Calculated properties

Formula, Space group, Case, Functional, Remark, Result
(11-20) Sr₂NI surface, "R-3m, #166", thickness t = 4.0 Å, DFT-PBEsol, -, computed VBM–CBM gap 1.08 eV
(010) PtNiSi₂ surface, "Pmc2₁, #26", thickness t = 17.6 Å, rVV10, -, density of states within about 0.2 eV of the Fermi energy 0.446 states/eV per atom
1T-PtS₂, -, "two-dimensional structure, N = 3 layers", DFT-PBE, -, EA 4.77 eV
Sn5S7Se3, Cm, "sheet, 1 layer", PBE+D3(BJ), -, orientationally averaged effective hole mass (harmonic average) 0.404 m0
(001) rocksalt HfC surface, -, thickness t = 7.0 Å, DFT (LDA), -, density of states within about 0.2 eV of the Fermi energy 0.172 states/eV per atom
(110) NaCl-type SnSe surface, -, thickness t = 4.2 Å, DFT-PBEsol, -, mean NN distance 2.746 Å; separation of the film's two opposite outermost atomic planes 2.090 Å; min. internuclear distance 2.746 Å
HfZr2S2Se2Te2, C2, -, DFT (LDA), doubtful: it includes the strain energy of another functional's geometry, "energy of mixing ΔE_mix (reference states: Hf₃S₂Se₂Te₂ and Zr₃S₂Se₂Te₂, both in space group C2) 1.266 meV atom⁻¹"
La2FeAlO6, R-3, "Si substituting for Al, 1 in 4", DFT-PBEsol, doubtful, substitutional energy 0.37 eV